First-principles data

When C at the bcc Mo Σ3(110) twist grain boundary (one solute per 0.84 nm² of boundary area) is calculated with GGA-PBEsol (remark: the same calculation in r2SCAN missed its lab check), the segregation energy from an interstitial site in bulk Mo (negative if bound) (most stable site) is -1.25 eV.